DFT results

AlNi4Zr5 (P4/m), vanadium incorporated on the zirconium sublattice (4-fold site), 1 in 15; HSEsol; density of states N(E) averaged over approximately EF ± 0.4 eV 0.473 states/eV per atom; degree of spin polarisation around EF -0.14 %; net spin magnetic moment per cell 3.243 Bohr magnetons; maximum site-projected spin moment 2.799 Bohr magnetons
D022 NbPd3 (I4/mmm), Sc substituting for Pd (site 1 of 2), 1 in 27; PBEsol; density of states N(E) averaged over approximately EF ± 0.4 eV 0.551 states/eV per atom
PdMgSrGe2 (I-4m2), indium incorporated on the palladium sublattice, 1 in 5; WC; density of states N(E) averaged over approximately EF ± 0.4 eV 0.275 states/eV per atom
PdPt14W (P4/mmm), silver incorporated on the platinum sublattice (site 1 of 5), 1 in 28; HSE06; density of states N(E) averaged over approximately EF ± 0.4 eV 0.837 states/eV per atom
InPt6W (P4/mmm), tin incorporated on the indium sublattice, 1 in 4; PBEsol; density of states N(E) averaged over approximately EF ± 0.4 eV 0.672 states/eV per atom
RuBi2CaO6 (R3), cadmium incorporated on the bismuth sublattice (site 1 of 2), 1 in 6; PBEsol; density of states N(E) averaged over approximately EF ± 0.4 eV 0.332 states/eV per atom; degree of spin polarisation around EF -61.64 %; net spin magnetic moment per cell 7 Bohr magnetons; maximum site-projected spin moment 1.370 Bohr magnetons
Ca2Mg25Sc18Ru9 (Cmmm), middle pair; PBEsol; density of states N(E) averaged over approximately EF ± 0.4 eV 0.485 states/eV per atom
Sr2AgGeSi2 (Fmmm), Ga substituting for Si, 1 in 8; vdW-DF3-opt1; density of states N(E) averaged over approximately EF ± 0.4 eV 0.288 states/eV per atom